MgCuZn2O4 in I-42m (at 6 GPa) was studied in BEEF-vdW, where its density of states within about 0.2 eV of the Fermi level equals 0.648 states/eV per atom, its spin polarisation near the Fermi level equals -98.17 % and its largest spin moment on one atom equals 0.557 μB.
cubic GaTi3C in Pm-3m was studied in HSEsol+SOC (remark: without LO-TO splitting), where its highest zone-center phonon frequency equals 748 cm-1.
Within DFT (r2SCAN), tetragonal SnAgMn2Se4 in I-42m (remark: doubtful) is found to have a net magnetic moment of 0.00 μB/atom.
Within DFT (r2SCAN), tetragonal Cd4Se2STe in I-42m is found to have a calculated smallest direct gap of 1.077 eV.
monoclinic Ge4SeTe3 in Pm was studied in PET-MAD-S 1.6 (machine-learned potential) (remark: without LO-TO splitting), where its highest zone-center phonon frequency equals 174 cm-1.
Within OFR2, cubic Ta2PbKO6 in Fm-3m (+2% axial strain in the [110] direction) is found to have a density of states within about 0.2 eV of the Fermi level of 0.246 states/eV per atom.
tetragonal Sn2Cu2PtCoZr2 in P-4m2 was studied in DFT (PBEsol) (remark: without LO-TO splitting), where its highest zone-center phonon frequency equals 224 cm-1.
Within DFT (PBEsol), MgZn3Hg2Te6 in C2 (+0.8% biaxial strain in the (001) plane) is found to have a mean electron effective mass of 0.06 m_e.
tetragonal PdPt5Ta4 in P4/mmm (+3% axial strain in the [100] direction) was studied in hybrid DFT (HSE06), where its density of states within about 0.2 eV of the Fermi level equals 0.545 states/eV per atom and its uniaxial stress, positive in tension equals 9.495 GPa.
Within DFT (PBEsol), tetragonal GaRh6Mo in P4/mmm (+1.2% axial strain in the [100] direction) is found to have a density of states within about 0.2 eV of the Fermi level of 0.685 states/eV per atom, an energy relative to the unstrained cell of 2.357 meV/atom and a uniaxial stress, positive in tension of 4.448 GPa.
Within SevenNet-0+D3(BJ) (machine-learned potential), W2MoS2Se2Te2 in P3m1 (-3% biaxial strain in the (0001) plane) is found to have a volume of 20.0 Å³/atom.
Within DFT (PBEsol), monoclinic SnBePAs in Cc is found to have a formation energy of -0.20 eV/atom.